AlBiW (space group I4mm) by AM05 => density of states N(E) averaged over approximately EF ± 0.4 eV 0.362 states/eV per atom
CN11Nb4Zr8 (space group P-3m1) by DFT (r2SCAN) => density of states N(E) averaged over approximately EF ± 0.4 eV 0.342 states/eV per atom
Ca6Pb2NSe (space group Fm-3m), S substituting for Se, 1 in 4 by DFT (PBEsol) (remark: doubtful) => density of states N(E) averaged over approximately EF ± 0.4 eV 0.348 states/eV per atom
AlC2Nb3 (space group P63/mmc) by DFT (r2SCAN) => density of states N(E) averaged over approximately EF ± 0.4 eV 0.264 states/eV per atom
Al9BaFeNi (space group P-6m2) by DFT (PBEsol) => density of states N(E) averaged over approximately EF ± 0.4 eV 0.274 states/eV per atom, mixing energy relative to BaFe2Al9 and BaNi2Al9 in the P6/mmm structure -27.73 meV atom⁻¹
HfZr (space group P-6m2) by WC => density of states N(E) averaged over approximately EF ± 0.4 eV 0.978 states/eV per atom
Cr5Si2V (space group P-4m2) by DFT (PBEsol) => density of states N(E) averaged over approximately EF ± 0.4 eV 0.630 states/eV per atom, mixing energy relative to V3Si and Cr3Si in the Pm-3n structure -26.99 meV atom⁻¹
Ag3CdMg2 (space group P-3m1) by optB88-vdW => density of states N(E) averaged over approximately EF ± 0.4 eV 0.273 states/eV per atom
CN3Zr4 (space group P4/mmm), neutral point defect V_Zr (site 2 of 3), under +2.4% of biaxial strain in the (001) plane, 32-atom cell by DFT (PBEsol) => density of states N(E) averaged over approximately EF ± 0.4 eV 0.262 states/eV per atom
D019 WCo3 (space group P63/mmc), neutral N interstitial, 24-atom cell by DFT (r2SCAN) => density of states N(E) averaged over approximately EF ± 0.4 eV 0.660 states/eV per atom, spin polarization around the Fermi energy 1.28 %, total spin moment per cell 10.45 μ_B, highest spin magnetic moment among all atomic sites 0.818 μ_B
AgC2KMo2 (space group P-6m2), neutral point defect V_C, 24-atom cell by DFT (LDA) => density of states N(E) averaged over approximately EF ± 0.4 eV 0.681 states/eV per atom
Bi2K (space group Fd-3m), neutral point defect V_K, 24-atom cell by revPBE (remark: doubtful: the k-mesh, or the interpolation on it, may be too coarse) => density of states N(E) averaged over approximately EF ± 0.4 eV 0.314 states/eV per atom
BaO6Ta3 (space group Cm), neutral point defect V_O, 30-atom cell by DFT (PBE) => density of states N(E) averaged over approximately EF ± 0.4 eV 0.363 states/eV per atom
Ag2NiSn (space group P4/nmm) by DFT (r2SCAN) => density of states N(E) averaged over approximately EF ± 0.4 eV 0.439 states/eV per atom
Al6MoTi (space group C2/m), point defect Sn_Al (next to 8 Al, 3 Mo and 1 Ti), 1 in 18 by DFT (PBEsol) => density of states N(E) averaged over approximately EF ± 0.4 eV 0.338 states/eV per atom
MoNbS8W2 (space group P3m1), neutral point defect V_S (site 7 of 8), 36-atom cell by GFN1-xTB (tight binding) => density of states N(E) averaged over approximately EF ± 0.4 eV 0.276 states/eV per atom